First-principles data

* ordered Mg0.25Hg0.25Zn0.5Se (I-42m, no. 121): PET-OMat-S+D3(BJ) (machine-learned potential) formation energy -0.66 eV/atom
* MnNi3 (P6_3/mmc, no. 194), cadmium-on-manganese substitution, site fraction 1/6: DFT-PBEsol density of states within about 0.4 eV of the Fermi level 1.292 states/eV per atom, spin polarisation near the Fermi level 0.05 %, net spin moment of the cell 24.91 μB, largest spin moment on one atom 3.137 μB
* In7P5As2 (P1), neutral P vacancy (site 1 of 5), 28-atom cell, from the pure elements: r²SCAN+SOC (remark: doubtful: it includes the strain energy of another functional's geometry) formation energy 2.90 eV
* CuZrF6 (C2/m, no. 12), (001) slab, film thickness 4.1 Å: r²SCAN+D3(BJ)-ATM largest spin moment on one atom 0.800 μB